First-principles data

Crystal  Symmetry  Case  Method  Isotropic ⁷Li hyperfine coupling a [MHz]  Axial ⁷Li hyperfine coupling b (A∥ = a + 2b) [MHz]  Quadrupole coupling eQVzz/h of ⁷Li [MHz]  Net spin on the atom (in its Voronoi cell) [electrons]
β-Ga2O3  C2/m  Li–Zn defect pair (Li(Ga)–Zn(Ga)), charge 0, spin 1/2, on the Ga site with 4 O at a mean 1.84 Å and the Ga site with 4 O at a mean 1.84 Å, about C1 symmetry, nucleus: Li with 4 O at 1.85 to 2.11 Å, part of the defect, 1.93 Å from the atom with the most spin  DD-PBE0 on HSE06 geometries  -2.93  2.44  0.28  -0.003